Simulation summary

an isolated pair of neutral Si and Tl atoms, lowest electronic state found, head-on collision, by centre-of-mass energy | scalar-relativistic PBE0 (remark: not checked against measurements) | closest-approach distance at 300 eV: 0.831 Å | closest-approach distance at 1000 eV: 0.587 Å | closest-approach distance at 3000 eV: 0.4089 Å
first transition state in the aqueous oxidation of the Si-H bond of Si(SiH3)(PH2)(OH)-H (a cluster model of silicon with phosphorus) by HO2⁻, 3 further explicit waters, etchant at 1 mol/L, multistep oxidation; at this point: Si-O forms | ωB97M-V/SMD//B3LYP-D4 | Wiberg bond index (WBI) for the Si-H bond to the departing group: 0.84 | central Si atomic charge (IAO): 0.85 e | IAO partial charge of the leaving hydrogen atom: -0.22 e | Wiberg bond order (WBO) of the forming silicon–oxygen bond: 0.17